Calculated properties

Calculations on B2 NiAl (space group Pm-3m) (at 4 GPa) with r²SCAN yield a lattice parameter a of 2.841 angstrom, a crystal density of 6.204 g/cm^3, an average nearest-neighbour interatomic distance of 2.460 angstrom, a shortest Ni nearest-neighbour distance of 2.460 angstrom, a distance from Ni to its farthest first-shell neighbor of 2.460 angstrom and a (V − V_0)/V_0 of -2.130 %. Experiment gives NiAl (B2, Pm-3m) at ambient pressure a = 2.881 Å. Experiment gives NiAl (Pm-3m) at ambient pressure a density of 5.86 g/cm³. With MACE-MPA-0 (machine-learned potential), we obtain for Sr2CoMnO5 (space group P4/mmm) (+1.2% uniaxial strain along [001]) a cell volume per atom of 13.2 Å³/atom. With PBEsol, we obtain for hexagonal WFeN2 (space group P-6m2) (under +0.75% shear between [11-20] and [0001]) a total magnetic moment per atom of 0.00 μB per atom. Calculations on trigonal magnesium germanium nitride (MgGeN2) (space group P3m1) (+1% (0001) biaxial strain) with RPBE yield an E(ε) − E(0) of 1.928 meV per atom and an avg. in-plane stress (+ = tension) of 2.448 GPa. With PBEsol, we obtain for trigonal MnCo2Fe3 (space group P-3m1) (+0.5% (0001) biaxial strain) a lattice parameter a of 3.974 angstrom, a unit-cell parameter c of 4.826 angstrom, a crystal density of 8.563 g/cm^3, an average nearest-neighbour interatomic distance of 2.410 angstrom, a shortest Co nearest-neighbour distance of 2.409 angstrom and a distance from Co to its farthest first-shell neighbor of 2.432 angstrom. With PBE, we obtain for trigonal NiRu2Si6 (space group P-3m1) a formation energy per atom of -0.30 eV/atom. Calculations on monoclinic NiCoRu (space group C2/m) with PBEsol yield a formation energy per atom of 0.12 eV/atom. Calculations on trigonal Sn2GePb (space group P3m1) with PBE+SOC yield a density of states N(E) averaged over approximately E_F ± 0.2 eV of 0.158 states/eV per atom. Calculations on a 2D sheet of CdSeMoO6 (strained +3% along both in-plane axes) with HSE06@PBE yield a computed band gap of 4.86 eV. Calculations on orthorhombic Pb2InLiO6 (space group Pmm2) with MACE-MPA-0 (machine-learned potential) (remark: without LO-TO splitting) yield an ω_max(Γ) of 600 1/cm. With CHGNet 0.3.0 (machine-learned potential), we obtain for Ti6CN5 (space group P2/m) (+2.4% biaxial strain in the (001) plane, other dimensions held) an E(ε) − E(0) of 19.24 meV per atom and an avg. in-plane stress (+ = tension) of 12.30 GPa. Calculations on Ti3AlB (space group Pm-3m) (-1.2% uniaxial strain along [110]) with PBE yield a crystal density of 3.897 g/cm^3, an average nearest-neighbour interatomic distance of 2.300 angstrom, a shortest Ti nearest-neighbour distance of 2.127 angstrom, a distance from Ti to its farthest first-shell neighbor of 2.137 angstrom and a strain averaged over the two transverse directions of 0.266 %. Calculations on monoclinic GaRu2P (space group P2_1) with PBEsol yield a lattice parameter a of 4.715 angstrom, a b lattice parameter of 4.766 angstrom, a unit-cell parameter c of 4.804 angstrom, a crystal density of 9.343 g/cm^3, an average nearest-neighbour interatomic distance of 2.340 angstrom and a conventional unit cell angle β of 94.37 deg. Calculations on monoclinic CrFeSi2 (space group P2_1) ([100] axis strained uniaxially by +3%) with PBE yield a density of states N(E) averaged over approximately E_F ± 0.2 eV of 0.803 states/eV per atom, a spin polarisation of the electronic states near the Fermi level of -18.66 % and a maximum site-projected spin moment of 0.656 μ_B. Calculations on zinc blende tin monocarbide with PBEsol yield a Poisson's ratio (Hill) of 0.233, an empirically predicted hardness H_V of 13.35 GPa, an isotropic aggregate V_P of 6.098 km s⁻¹, an aggregate shear-wave velocity V_S of 3.598 km s⁻¹ and a θ_D from the mean sound velocity of 472.1 K. Calculations on trigonal MoWN2 (space group P3m1) ([0001] axis strained uniaxially by +2.25%) with PBEsol yield a strain averaged over the two transverse directions of -0.874 %. With MACE-MPA-0 (machine-learned potential), we obtain for tetragonal NbTaSe5 (space group I4mm) (remark: without LO-TO splitting) an ω_max(Γ) of 272 1/cm. With PBEsol, we obtain for tetragonal SnMgY2O6 (space group P4/mmm) (in the La2MgSnO6 lattice) a computed band gap of 2.13 eV. Calculations on Sn2GeSi3N8 (space group Pm) (-1% biaxial strain in the (001) plane) with PBEsol (remark: doubtful) yield a hole effective mass (harmonic mean over directions) of 6.748 m₀. With PBE, we obtain for trigonal AlBN2 (space group P3m1) (-4.5% (0001) biaxial strain) a lattice parameter a of 2.731 angstrom, a unit-cell parameter c of 9.510 angstrom, a crystal density of 3.557 g/cm^3, an average nearest-neighbour interatomic distance of 1.642 angstrom, a shortest N nearest-neighbour distance of 1.523 angstrom and a distance from N to its farthest first-shell neighbor of 1.899 angstrom. Calculations on KF (space group Fm-3m) (+2% uniaxial strain along [001]) with PBE+D3(BJ) yield a m_e* of 0.55 m₀. Calculations on a 2D sheet of MgP2SnS6 with PBEsol yield an E_vac − E_CBM of 3.97 eV. Calculations on SnCd2SeTe2 (space group P-3m1) with r²SCAN yield a density of states N(E) averaged over approximately E_F ± 0.2 eV of 0.146 states/eV per atom. With LDA, we obtain for NaZn2In2 (space group I4/mmm) a density of states N(E) averaged over approximately E_F ± 0.2 eV of 0.328 states/eV per atom.